Calculated properties

Crystal & Symmetry & Case & Method & Remark & Result \\
\hline
bare Ru(0001) & - & reaction [C5H14NSi]* + SiH2(NEt2)2 → NEt2* + [C5H14NSi]SiH2(NEt2)* (SiH2(NEt2)2 = bis(diethylamino)silane) at a full inhibitor layer of (dimethylamino)trimethylsilane (bound by SiMe3(NMe2) → SiC5H14N* + ½ H2; 1.9 per nm²), 1.57 nm² cell, gas at 10 Pa & transition-state theory on rev-vdW-DF2//r2SCAN+rVV10 & not checked against measurements; from a constrained structure, not a true saddle; the final products' energy is unknown; with estimated vibrations & common logarithm of the net per-site reaction rate in s⁻¹ at 150 °C, competition from other reactions ignored -39.5; common logarithm of the net per-site reaction rate in s⁻¹ at 250 °C, competition from other reactions ignored -32.7; common logarithm of the net per-site reaction rate in s⁻¹ at 350 °C, competition from other reactions ignored -28.0 \\
isolated neutral Fe–As atom pair & - & lowest state found, positive when the dipole vector (− to +) points toward As & scalar-relativistic r2SCAN & - & dipole moment μ at an interatomic distance of 0.6 Å 2.08 D; dipole moment μ at an interatomic distance of 0.7 Å 0.91 D; dipole moment μ at an interatomic distance of 0.8 Å 0.80 D; dipole moment μ at an interatomic distance of 0.9 Å 0.23 D; dipole moment μ at an interatomic distance of 1 Å -0.74 D; dipole moment μ at an interatomic distance of 1.1 Å 1.70 D \\
pristine p(2×2)-reconstructed Si(100) with buckled dimers & - & N atom (bonded to H and 2 C) of intact adsorbed pyrrole, surface coverage 0.85 nm⁻² & r2SCAN ΔSCF on r2SCAN+rVV10 geometries & not checked against measurements & core-level N 1s binding-energy shift (relative to N bonded to H and 2 C in gaseous pyrrole) -2.56 eV; initial-state part of the N 1s shift (relative to N bonded to H and 2 C in gaseous pyrrole) -0.29 eV; final-state (screening) part of the N 1s shift (relative to N bonded to H and 2 C in gaseous pyrrole) -2.27 eV \\
amorphous HfO2 surface bearing 6.7 OH groups per nm² & - & reaction O-H* + Hf(NMe2)4 → O-Hf(NMe2)3* + HNMe2 (Hf(NMe2)4 = tetrakis(dimethylamido)hafnium) at a full inhibitor layer of ethanethiol (bound by EtSH + OH* → C2H5S* + H2O; 3.3 per nm²), less one molecule per cell,, lateral cell area: 1.19 nm² & optB88-vdW//r2SCAN+rVV10 & not checked against measurements; one patch of a glass that a learned potential made; the separated products may be too high & ΔEr for non-interacting reactants going to non-interacting products -1.53 eV \\
aqueous equilibrium [Zr(OH)4(H2O)2] + HSO3⁻ + H⁺ ⇌ [Zr(SO3)(OH)2(H2O)4] & - & ligand, in any protonation state: sulfite & PBE0-D3(BJ)/SMD//B3LYP-D4 with 12 explicit outer waters & not checked against measurements, and ωB97M-V/SMD's mean absolute error on binding constants is 1.8 log units & logarithm of the equilibrium constant (log_10 K) at 25 °C 7.1 \\
hafnium zirconate & No. 65 & Al substitutional on Zr, optimal growth conditions for doping, Al at -6.62 eV and Zr at -9.04 eV on a chemical-potential scale where the pure elements are 0 & r2SCAN with HSE06 band edges & the host itself is unstable; the chemical potentials are unsure; not checked against measurements & E_form at the VBM (q = +1) 2.02 eV; E_form at the VBM (q = -1) 3.15 eV; formation energy ΔEf with the Fermi level at the center of the bandgap 0.50 eV \\
SiMe4 adsorbed on a free monolayer of MoS2, with one top S in 16 missing & - & not dissociated, surface concentration 0.72E14 cm-2 & r2SCAN+rVV10 & - & substrate deformation energy E_def,sub 0.00 eV; adsorbate contribution to the deformation energy 0.00 eV; adsorbate-slab interaction energy, excluding deformation energies -0.40 eV; nonlocal vdW term of the adsorption energy -0.31 eV \\
*NH3 + *I → *NH2 + *HI on the mixed Al/Co-terminated CoAl(110) surface & - & - & optB88-vdW//rev-vdW-DF2 & the same calculation in rev-vdW-DF2 missed its lab check & activation energy relative to the separately adsorbed reactants 1.92 eV \\